Calculations on an O vacancy with added F near the interface of Hf0.5Zr0.5O2/SiO2 on Si(001) (depth 0.1 Å in the amorphous Hf0.5Zr0.5O2, from interface 2 (the first interface between SiO2 and Hf0.5Zr0.5O2)) with HSE (remark: one site in one model; shallow levels aren't counted) yield a stable charge q for EV ≤ EF ≤ EC of Si of 1 e.
Calculations on P on Si's site near the interface of HfO2/SiO2 on Si(001) (7.2 Å into the Si from interface 1, the upper (001) face of Si against SiO2) with r²SCAN (remark: one site in one model; shallow levels aren't counted) yield a stable charge q for EV ≤ EF ≤ EC of Si of 1 e.
Calculations on B_Si in the vicinity of the Si4O5N2/Si(001) interface (distance from interface 1 into the Si: 7.7 Å) with HISS (remark: one site in one model; shallow levels aren't counted) yield a stable charge q for EV ≤ EF ≤ EC of Si of -1 e.
With TASK, we obtain for the oxygen interstitial (O_i) in the vicinity of the Si(001)–SiO2 interface (structural model 2) (8.2 Å into the Si from interface 2, bonded to 2 Si at charge 0) (remark: one site in one model; shallow levels aren't counted) a stable charge q for EV ≤ EF ≤ EC of Si of 0.00 e.
Calculations on the dangling-bond Si atom (neighbours: two N, one O) exchanged for P, near the interface of Si2N2O on Si(001) (3.4 Å into the a-Si2N2O from interface 2) with HSE (remark: one site in one model; shallow levels aren't counted) yield a stable charge q for EV ≤ EF ≤ EC of Si of 0.00 e.
With r²SCAN, we obtain for an N dangling bond (backed by three Si) with added F near the interface of Si3N4 on Si(111) (5.1 Å into the a-Si3N4 from interface 1) (remark: one site in one model; shallow levels aren't counted; a lower structure may be missing) a stable charge q for EV ≤ EF ≤ EC of Si of 0.00 e.